Simulation summary

| Formula | Symmetry | Case | Theory | Density of states within about 0.2 eV of the Fermi level [states/eV per atom] |
|---|---|---|---|---|
| Ti₄GaC₂Se | No. 187 | (112̄0)-oriented surface, 7.8 Å thick film | r2SCAN | 0.628 |
| Nb₂Rh | No. 140 | (101)-oriented surface, 8.0 Å thick film | PBEsol | 1.211 |